First-principles data

## Ca2CdBi2 (space group No. 36)
HSE06 results
lattice constant a: 4.746 Å
lattice constant b: 17.82 Å
lattice constant c: 7.460 Å
density: 6.426 g/cm³
mean distance to the nearest neighbour: 3.056 Å
shortest distance between two atoms: 2.917 Å

## TiRuO4 (space group P21/c), (001) surface, 9.7 Å film
r2SCAN results
mean distance to the nearest neighbour: 1.866 Å
distance between the film's outermost nuclei: 8.894 Å
shortest distance between two atoms: 1.803 Å

## Nb2VWC3 (space group No. 160), (11-20) surface, 6.1 Å slab
r2SCAN results
surface energy: 2.9 J/m²

## Al3GaSe3S2 (space group No. 8)
MACE-MPA-0 (machine-learned potential) results
remark: doubtful: the cell and its end members may not have kept one structure
energy of mixing from Al4Se3S2 and Ga4Se3S2 in the C2/m structure: -19.57 meV/atom

## B1 CdS, vanadium-on-Cd substitution, 12.5% V doping
revPBE0 results
calculated gap between filled and empty levels: 1.621 eV
net spin moment of the cell: 3 μB
largest spin moment on one atom: 2.721 μB

## BaPdRhGe2 (space group No. 119), Ag-on-Pd substitution (Ag_Pd), 1 of 5 replaced
r2SCAN results
substitution energy: 1.5 eV

## InGa6AlN8 (space group No. 216), neutral In self-interstitial (In_i), 32-site supercell
PBEsol results
calculated widest gap near the Fermi level: 1.052 eV
calculated gap between filled and empty levels: 0.000 eV

## Sc3GaAlN5 (space group No. 44), (010) surface, 4.4 Å slab
HSE06 results
ionization potential: 4.5 eV